DFT (r2SCAN) predicts that an O atom (bonded to 1 In and 2 Ga; 3.76 Å from the defect) at interstitial H (charge +1; as a hydroxyl; nearest metals Ga at 2.4 Å, Ga at 2.5 Å, In at 2.5 Å, Ga at 2.7 Å and Ga at 3.3 Å) in amorphous In-Ga-O with In:Ga = 1:5 (remark: such values missed their lab check; a learned potential made the glass) has a ¹⁷O quadrupolar coupling constant C_Q of 5.36 MHz and an asymmetry parameter of the nuclear quadrupole interaction of 0.87.

DFT (r2SCAN) gives an O atom (bonded to 2 In and 2 Ga; 2.44 Å from the defect) at an O vacancy holding two H (charge 0; as two H on metals; the missing O was bonded to 1 In and 2 Ga; nearest metals Ga at 2.1 Å, In at 2.1 Å, Ga at 2.4 Å, Ga at 3.2 Å and In at 3.7 Å) in amorphous In-Ga-Zn oxide (In:Ga:Zn = 3:2:1) (remark: such values missed their lab check; a learned potential made the glass) a ¹⁷O quadrupolar coupling constant C_Q of 2.79 MHz and an asymmetry parameter of the nuclear quadrupole interaction of 0.86.

DFT (r2SCAN) predicts that an O atom (bonded to 4 In at 2.08 to 2.43 Å) in amorphous In-Ga-Zn oxide (In:Ga:Zn = 2:3:1) (defect-free, quenched sample 5) (remark: such values missed their lab check; a learned potential made the glass) has a ¹⁷O quadrupolar coupling constant C_Q of 2.81 MHz and an asymmetry parameter of the nuclear quadrupole interaction of 0.73.

DFT (r2SCAN) gives an O atom (bonded to 1 Ga and 2 Zn; 3.36 Å from the defect) at an O vacancy holding one H (charge +1; as H on metal; the missing O was bonded to 2 Ga and 1 Zn; nearest metals Ga at 1.8 Å, Zn at 2.1 Å, Ga at 2.8 Å, Zn at 2.9 Å and Ga at 3.2 Å) in amorphous Ga-Zn-O with Ga:Zn = 1:1 (remark: such values missed their lab check; a learned potential made the glass) a ¹⁷O quadrupolar coupling constant C_Q of 5.39 MHz and an asymmetry parameter of the nuclear quadrupole interaction of 0.68.

LAK on r2SCAN geometries predicts that an O atom (bonded to 2 In and 2 Ga; 4.00 Å from the defect) at interstitial H (charge +1; as a hydroxyl; nearest metals Ga at 2.4 Å, Ga at 2.5 Å, In at 2.5 Å, Ga at 2.6 Å and In at 2.8 Å) in amorphous In-Ga-O with In:Ga = 1:2 (remark: such values missed their lab check; a learned potential made the glass) has a ¹⁷O quadrupolar coupling constant C_Q of -2.35 MHz.

DFT (r2SCAN) gives an O atom (bonded to 3 Ga; 3.78 Å from the defect) at an O vacancy holding two H (charge 0; as two H on metals; the missing O was bonded to 3 Ga and 1 Zn; nearest metals Ga at 1.7 Å, Ga at 2.0 Å, Ga at 2.4 Å, Zn at 2.7 Å and Ga at 3.5 Å) in amorphous indium gallium zinc oxide with an atomic ratio of In:Ga:Zn = 1:4:1 (remark: such values missed their lab check; a learned potential made the glass) a ¹⁷O quadrupolar coupling constant C_Q of 6.02 MHz and an asymmetry parameter of the nuclear quadrupole interaction of 0.51.

HSE06 on r2SCAN geometries gives an O atom (bonded to 3 In and 1 Ga at 2.06 to 2.22 Å) in amorphous In-Ga-O with In:Ga = 3:1 (defect-free quenched configuration #6) (remark: such values missed their lab check; a learned potential made the glass) a ¹⁷O quadrupolar coupling constant C_Q of 1.89 MHz.

HSE06 on r2SCAN geometries gives an O atom (bonded to 3 In and 1 Ga; 3.05 Å from the defect) at an O vacancy with one H 2.7 Å away (charge -1; as H on metal; the missing O was bonded to 1 In and 3 Zn; the metals nearest to the vacant site are In at 1.4 Å, Zn at 2.2 Å, Zn at 2.4 Å, Zn at 3.0 Å and In at 3.2 Å) in amorphous form of InGaZnO4 (remark: such values missed their lab check; a learned potential made the glass; metals trap two of the electrons, and in HSE06 such forms are almost never as stable as charge +1; includes a lasting rearrangement of the glass) a ¹⁷O quadrupolar coupling constant C_Q of -2.73 MHz.

DFT (r2SCAN) predicts that an O atom (bonded to 2 In and 2 Zn; 2.57 Å from the defect) at interstitial H (charge -1; as H on metal; nearest metals Zn at 1.7 Å, Zn at 1.7 Å, Zn at 2.5 Å, Zn at 2.7 Å and In at 3.0 Å) in amorphous indium gallium zinc oxide with an atomic ratio of In:Ga:Zn = 2:1:3 (remark: such values missed their lab check; a learned potential made the glass; usually not the lowest form at this charge; includes a lasting rearrangement of the glass) has a ¹⁷O quadrupolar coupling constant C_Q of 2.92 MHz and an asymmetry parameter of the nuclear quadrupole interaction of 0.65.

HSE06 on r2SCAN geometries gives an O atom (bonded to 3 Ga; 3.41 Å from the defect) at an O vacancy (charge 0; the missing O was bonded to 3 Ga; nearest metals Ga at 1.5 Å, Ga at 1.7 Å, Ga at 2.4 Å, Ga at 3.1 Å and Ga at 3.4 Å) in amorphous Ga-Zn-O with Ga:Zn = 5:1 (remark: such values missed their lab check; a learned potential made the glass) a ¹⁷O quadrupolar coupling constant C_Q of 4.99 MHz.

DFT (r2SCAN) gives an O atom (bonded to 1 Ga and 2 Zn; 3.71 Å from the defect) at an O vacancy (charge 0; the missing O was bonded to 2 Ga and 1 Zn; nearest metals Zn at 1.3 Å, Ga at 1.6 Å, Ga at 2.8 Å, Ga at 3.2 Å and Ga at 3.5 Å) in amorphous Ga-Zn-O with Ga:Zn = 2:1 (remark: such values missed their lab check; a learned potential made the glass; includes a lasting rearrangement of the glass) a ¹⁷O quadrupolar coupling constant C_Q of 4.40 MHz and an asymmetry parameter of the nuclear quadrupole interaction of 0.68.

HSE06 on r2SCAN geometries gives an O atom (bonded to 1 In and 2 Ga; 2.56 Å from the defect) at interstitial H (charge -1; as H on metal; nearest metals Ga at 1.7 Å, In at 1.9 Å, In at 2.9 Å, In at 3.2 Å and Ga at 3.6 Å) in amorphous In-Ga oxide (In:Ga = 2:1) (remark: such values missed their lab check; a learned potential made the glass; usually not the lowest form at this charge) a ¹⁷O quadrupolar coupling constant C_Q of 6.44 MHz.